Calculated properties

r²SCAN+rVV10 run on slab of Ge(111) whose top-layer atoms are each capped with one H, etch step (*Ge)Ge(OH)3 + HF(g) → *GeH + GeF(OH)3(g) (HF breaking the last Ge-Ge back bond), 1.25 nm² surface cell finished: d(Ge–H) of the new bond in the product = 1.54 Å